First-principles data

interstitial vanadium inside the layer in free-standing monolayer 2H-MoS2; dielectric-dependent range-separated hybrid r²SCAN; charge state with the lowest formation energy at midgap EF: 0.00 e; q_max (stable charge states): 1 e; most negative stable charge state: -1 e
free-standing 2H-WS2 monolayer with C at the S site; rev-vdW-DF2; charge state with the lowest formation energy at midgap EF: 0.00 e
free-standing 2H-MoTe2 monolayer with Hf at the Mo site; HSE (remark: a charge is only barely stable); charge state with the lowest formation energy at midgap EF: -1 e; q_max (stable charge states): 1 e; most negative stable charge state: -2 e
Al_ad on free-standing ML h-BN; rev-vdW-DF2; charge state with the lowest formation energy at midgap EF: 0.00 e